DFT results

HfTiPd in P4/mmm | DFT (r2SCAN) | free-carrier plasma energy without interband screening 4.06 eV | minimum unscreened ħω_p over polarizations 3.37 eV | lowest plasmon frequency 13.72 eV | Q_LSP (−ε′/ε″) at 633 nm 0.11 | opaque-surface solar absorptance α_sol 39 % | T_vis of a 10 nm film 17 %
Ra₂CdWO₆ in Fm3̄m | DFT (r2SCAN) | mean Bader effective charge QB of Ra 1.65 e | mean Bader effective charge QB of Cd 1.34 e | mean Bader effective charge QB of W 3.10 e | mean Bader effective charge QB of O -1.29 e
FeSn2F6 in P21/c | r²SCAN+U | mean Bader atomic volume of iron 9.6 Å³ | mean Bader atomic volume of tin 27.1 Å³ | mean Bader atomic volume of fluorine 16.2 Å³
Li₂C₆H₄O₈S₂·2H₂O in P1̄ | r²SCAN+rVV10 | hole eff. mass (5° from [101̄]) 4.4 mₑ | mh* (26° from a*) 12 mₑ
ThNi2Zn in R-3m | DFT (r2SCAN) | intensity reflection coefficient at 450 nm 54 % | intensity reflection coefficient at 550 nm 61 % | intensity reflection coefficient at 633 nm 60 % | intensity reflection coefficient at 650 nm 60 %
CsRb2SbSe4 in I-4 | r²SCAN+rVV10 shifted to the HSE06 gap | calculated offset of the absorption onset above the band gap 0.35 eV | E_onset (direct absorption, α = 10/μm) 3.16 eV | linear absorption coefficient (direct transitions, 589 nm) 0.00 per μm | ideal PCE at 0.5 μm absorber thickness (direct transitions only) 4.6 %
KPd2S3 in R-3m | DFT (r2SCAN) | Pd–S nearest-neighbor distance 2.34 Å | K–S nearest-neighbor distance 3.27 Å
Ni₂CuAgN in P4/mmm | DFT (r2SCAN) | N NQCC (absolute value) 1.37 MHz | highest pure quadrupole resonance frequency of nitrogen 1.03 MHz
C₁₄H₁₄AgN₅O₂ in P2/c | r²SCAN+rVV10 | Ag 4d orbital occupancy per atom 9.8 | normalized first moment of the occupied Ag 4d projected density of states about the VBM -1.96 eV | C 2p orbital occupancy per atom 2.8 | normalized first moment of the occupied C 2p projected density of states about the VBM -5.69 eV | O 2p orbital occupancy per atom 4.5 | normalized first moment of the occupied O 2p projected density of states about the VBM -3.92 eV
PbGdAgTe₃ in P2₁/m | r²SCAN+rVV10 | principal component of the electric field gradient at the silver site 0.73 ×10²¹ V/m² | ηQ(Ag) 0.14 | principal component of the electric field gradient at the lead site -10.9 ×10²¹ V/m² | ηQ(Pb) 0.23 | principal component of the electric field gradient at the gadolinium site -3.45 ×10²¹ V/m² | ηQ(Gd) 0.64
K₂Cu₅Te₅ in Cmcm | r²SCAN+rVV10 | mean Bader atomic volume of potassium 21.9 Å³ | mean Bader atomic volume of copper 14.3 Å³ | mean Bader atomic volume of tellurium 37.2 Å³
Pd₅AuSn₃ in P6₃/mcm | DFT (r2SCAN) | real part of the dielectric function at 633 nm -5.2 | dielectric loss factor ε″ at 633 nm wavelength 14